Simulation summary

Formula, Symmetry, System, Functional, Remark, Result, measured
AlMg, Cmmm, on the lattice of MgZn, HSE12, -, calculated electronic band gap 0.00 eV, "unstrained AlMg (phase not stated): band gap = 0 eV (metallic, no gap)"
Mo3Nb5, P4/mmm, "+2% biaxial strain in the (100) plane, other dimensions held", HISS, -, calculated electronic band gap 0.00 eV, -
HfNbC2, R-3m, +1% biaxial strain in the (11-20) plane, PBEsol+DMFT, -, calculated electronic band gap 0.00 eV, -
hcp elemental magnesium, P63/mmc, -3.6% uniaxial strain along [11-20], WC, doubtful, elastic strain energy 5.160 meV atom⁻¹, -
Ta3Ga, P4/mmm, -, HSE06, without LO-TO splitting, highest-frequency Γ mode without LO–TO splitting 204 cm⁻¹, -
Hg3Cd3Se2Te2S2, Cm, -, LDA, doubtful: it includes the strain energy of another functional's geometry, Cd3Hg3Se2Te4–Cd3Hg3Se2S4 mixing energy (Cm endmembers as reference) 10.84 meV atom⁻¹, -
MoO3 (molybdic oxide), Pbcm, -, LDA, doubtful: it includes the strain energy of another functional's geometry, formation enthalpy -2.30 eV/atom, "MoO3 (molybdite, Pnma): formation enthalpy = -745.2 kJ/mol (298.15 K)"
AlHgSI, P3m1, -, BEEF-vdW, -, lowest zone-center optical phonon frequency (negative if imaginary) 10.75 cm⁻¹, -
AlK2H5, P4/mmm, -, vdW-DF3-opt1, -, formation enthalpy -0.32 eV/atom, -
rhombohedral gallium(III) fluoride, -, -, PBEsol, -, a-axis length 4.987 angstrom; lattice parameter c 13.13 angstrom; D_calc 4.462 g/cc; nearest-neighbor distance averaged over all atoms 1.900 angstrom; average distance between Ga and its 6 nearest neighbours 1.900 angstrom, "a = 5, c = 12.97 Å (VF3 type), density = 4.47 g/cm³ (rhombohedral)"
Au2RbCsBr2F4, Cm, -, r2SCAN, doubtful: it relaxed to a cell whose proportions differ from the given one's by over 8%, formation enthalpy -1.65 eV/atom, -
LuMn2O6, P-31m, -, SevenNet-0 (machine-learned potential), without LO-TO splitting, highest-frequency Γ mode without LO–TO splitting 676 cm⁻¹, -
Sc2NiAl, P4/mmm, -, r2SCAN, -, formation enthalpy -0.50 eV/atom, -
Ru6Hf2C, Fm-3m, -, AM05, -, "near-Fermi-level density of states (DOS, window half-width ≈ 0.2 eV) 1.037 states/eV per atom", -
BaMnSO, P21/m, -, r2SCAN, -, average volume per atom 20.2 Å³/atom, -
Ge2SnTe2S2, Cm, -, PBEsol, -, average distance between Te and its 4 nearest neighbours 2.906 angstrom; average distance between S and its 4 nearest neighbours 2.659 angstrom, -
GaPt2Sc, P63/mmc, -, r2SCAN, -, lowest zone-center optical phonon frequency (negative if imaginary) 58.85 cm⁻¹, -
SO3, P21/c, +0.75% biaxial strain in the (001) plane, DD-RSH-CAM, -, calculated electronic band gap 10.89 eV, -
Mn2SiSe4, Cmmm, -, optB86b-vdW, -, "near-Fermi-level density of states (DOS, window half-width ≈ 0.2 eV) 0.252 states/eV per atom; maximum spin magnetic moment on a single atom 4.012 μB", -
Co3Si, P63/mmc, +1.2% uniaxial strain along [0001], PBEsol, -, "near-Fermi-level density of states (DOS, window half-width ≈ 0.2 eV) 1.121 states/eV per atom; elastic strain energy 1.993 meV atom⁻¹; applied uniaxial stress (σ > 0 for tension) 5.258 GPa", -
dolomite MgCaC2O6, -, +0.5% uniaxial strain along [0001], PET-OMAD-S (machine-learned potential), -, elastic strain energy 0.072 meV atom⁻¹; applied uniaxial stress (σ > 0 for tension) 0.416 GPa, -
ZnAlGaO4, Imma, -, r2SCAN+D4, -, "mean electronic dielectric constant ε_∞ 3.515; n_avg (long-wavelength limit, mean over directions) 1.875", -
Hg4Cd2SOTe4, C2, -, PBEsol, without LO-TO splitting, highest-frequency Γ mode without LO–TO splitting 385 cm⁻¹, -
CsRbH2S2, Pm, "+1.5% biaxial strain in the (100) plane, other dimensions held", HSE06, doubtful: the differences between the cells may be largely numerical noise or rounding; without LO-TO splitting, highest-frequency Γ mode without LO–TO splitting 2683 cm⁻¹, -